Simulation summary

amorphous MoO3 with 4.1 OH per nm² (a model of molybdenum's native oxide), tricarbonyl(trimethylenemethane)ruthenium adsorbed on a full inhibitor layer of acetic acid (bound by AcOH + OH* → C2H3O2* + H2O; 4.1 per nm²), less one molecule per cell,, 1.46 nm² cell / HSE06-D3(BJ)//r2SCAN+rVV10 (remark: not checked against measurements; a structure isn't fully relaxed; one patch of a glass that a learned potential made; the reference layer relaxed to a lower form) / adsorption energy for molecular (undissociated) adsorption, negative if favourable -0.58 eV
EI fragmentation Rh(C2H4)2 + e⁻ → [C2H4]⁺ + Rh(C2H4) + 2e⁻ (gas phase) / r2SCAN-D4//ωB97X-D3(BJ) (remark: not checked against measurements) / thermochemical threshold at 0 K 11.82 eV
monoanion [SnF2(OH)3(H2O)]⁻ in water solution, octahedral, singlet / B3LYP-D4/C-PCM with no outer waters / largest harmonic vibrational wave number ν̃ 3810 1/cm
wurtzite Al0.67Sc0.33N containing 12.5 at.% gadolinium relative to total cations, stress-free, one quasi-random Al26Sc16Gd6N48 cell, uniform polarization reversal through the layered hexagonal structure / r2SCAN+rVV10 / ½ΔP on switching, c-axis component 96.8 μC cm⁻² / mean displacement of the anion sublattice relative to the cation sublattice 0.981 angstrom / average dynamical charge per anion along the switching path -3.05 e
TiN(001)/m-ZrO2(010)/TiN(001) stack, Ti atom (bonded to 6 N at 2.09 to 2.15 Å; 4.2 Å into the electrode from the electrode's outer plane) in a stack / PBEsol ΔSCF on r2SCAN geometries (remark: atoms' shifts narrowly missed their lab check; one small model of the interface; the stack has a lower, rebuilt form; the stack's own moments are left out) / Ti 2p3/2 XPS peak position in binding energy (EF = 0, calibrated to one measured peak) 455.55 eV / Ti 2p binding energy shift relative to the average peak position in the electrode interior 0.00 eV / initial-state (IS) term of the Ti 2p core-level shift (CLS) with the mean line inside the electrode set to zero 0.00 eV / final-state contribution to the Ti 2p core-level shift relative to the mean line inside the electrode 0.00 eV
Sb cluster with 5 atoms on H-covered Si(111), at one H per top Si atom, lowest flat-lying form / r2SCAN+rVV10 / minimum Sb–Sb distance within the cluster 2.66 angstrom / shortest distance to a surface H atom 3.06 angstrom / qB(cluster) 0.08 e / ms of the cluster (Hirshfeld, net) 0.9 μ_B / cluster–support adhesion energy, E_adh (gas-phase cluster fixed in the adsorbed geometry as reference, positive for binding) 0.60 eV
amorphous In-Zn oxide (In:Zn = 5:1), O atom (bonded to 3 In; 3.32 Å from the defect) at interstitial H (charge -1; as a hydroxyl; nearest metals In at 2.7 Å, In at 2.8 Å, In at 2.8 Å, In at 2.8 Å and In at 2.9 Å) / r2SCAN meta-GGA (remark: not checked against measurements; a learned potential made the glass; metals trap two of the electrons, and in HSE06 such forms are almost never as stable as charge +1; includes a lasting rearrangement of the glass; without the cell's charged background, about 0.2 eV higher per unit of positive charge; with the core hole its sign may differ) / ΔEB(O 1s, initial state) with respect to the pristine-film O average -0.33 eV / O 1s binding energy shift without final-state effects, relative to the same atom in the absence of the defect 0.22 eV
a-HfO2 surface, F surface density 6.7 nm⁻², ligand transfer F* + In(CH3)3 → CH3* + InF(CH3)2, which hands CH3 to a top Hf atom (originally bonded to 5 F and 1 O), 1.19 nm² cell / r2SCAN+rVV10 (remark: one patch of a glass that a learned potential made; the surface is metastable, as it has a lower form) / carbon-hafnium distance in the transition-state geometry, for the bond that forms 2.31 angstrom / indium-fluorine distance in the transition-state geometry, for the bond that forms 2.17 angstrom / In-C separation at the saddle point (bond broken in the reaction) 2.94 angstrom / lower bound on the magnitude of the transition-state imaginary frequency 24 1/cm
gas-phase reaction Rh(EtCp)(chd) → Rh(cyclo[CH2CHCHCHCHCH]) + EtCpH, EtCpH: 1-ethylcyclopentadiene, chd: 1,3-cyclohexadiene / transition-state theory on CCSD(T)//PBE0-D3(BJ) with Lindemann falloff (remark: the same calculation in ωB97M-V missed its lab check on main-group rates; the saddle lies below the separated products; a ground state's spin is unsure) / base-10 logarithm of the reaction rate constant in s⁻¹ at 300 °C in N2 at 100 Pa -14.4
the aqueous cleavage of the Si-O bond of Si(CH3)(OH)2-OSiH3 (a cluster model of a low-k organosilicate) by HCl, 3 further explicit waters, etchant at 1 mol/L, its parts already together, associative path / ωB97M-V/SMD//B3LYP-D4 (remark: this method missed its lab check) / gas-phase electronic energy term in the Gibbs free energy barrier ΔG‡ at 25 °C -11.1 kJ/mol / continuum solvation contribution to ΔG‡ at 25 °C 42.2 kJ/mol / zero-point correction to the Gibbs free energy barrier at 25 °C 1.2 kJ/mol / thermal correction to ΔH‡ at 25 °C (ZPE not included) 1.4 kJ/mol / −TΔS contribution to ΔG‡ at 25 °C 49.9 kJ/mol
acetylacetone (enol) adsorbed on fluorinated rutile TiO2(110), with 5.2 terminal F and 5.2 bridging F per nm², coverage 0.87 per nm², intact / rev-vdW-DF2//r2SCAN+rVV10 (remark: not checked against measurements; the gap nearly closes, so it's sensitive to the cell and method; depends on the slab's thickness; the surface is metastable, as it has a lower form) / ΔE_ads (negative means binding) -0.49 eV
a single Cu adatom at a close-packed step of Ir(100) / transition-state theory on r2SCAN+rVV10 (remark: this method missed its lab check on barriers) / intralayer hop rate per path on the terrace, 25 °C 2.1 s⁻¹ / intralayer hop rate per path on the terrace, 100 °C 600 s⁻¹ / intralayer hop rate per path on the terrace, 250 °C 380000 s⁻¹ / intralayer hop rate per path on the terrace, 400 °C 1.4e+07 s⁻¹
O_i in a-In-Ga-O (In:Ga = 1:2), mean over sites / HISS (remark: a learned potential made the glass; not checked against measurements, and a related check on crystals missed) / transition level (−2/0) below Ec 1.67 eV / transition level (−2/0) above Ev 2.22 eV
Co (space group P63/mmc), suspended (0001)-oriented film, 0.4 nm in thickness,, 2 atomic layers / DFT (PBEsol) (remark: not checked against measurements) / excess energy with respect to bulk at 0 K 0.801 eV per atom / energy relative to bulk, normalised to the nominal surface area (T = 0 K) 2.46 J/m²
Sn-substituted 3C-SiC (F-43m) at a doping level of 1.8×10²¹ atoms/cm³ (3.7% of Si lattice positions), periodic array of neutral dopants, at the undoped r2SCAN lattice, no spin-orbit coupling / TASK on r2SCAN geometries (remark: not checked against measurements) / calculated forbidden energy gap of the dopant-free host 1.990 eV / calculated occupied–unoccupied gap of the doped cell on the sampled k-grid 1.947 eV
the reaction Al(CH3CH(CH2)CH3)3* → Al(CH3CH(CH2)CH3)2* + CH3CH(CH2)CH3* on Al/Ni-terminated NiAl(110) precovered with 1.8 (Cp) per nm², 1.64 nm² cell / rev-vdW-DF2 (remark: this method missed its lab check on clean surfaces' barriers; the saddle has no imaginary mode on a rigid slab; getting through the layer probably has a higher barrier) / saddle-point energy with respect to the gaseous reactant -0.75 eV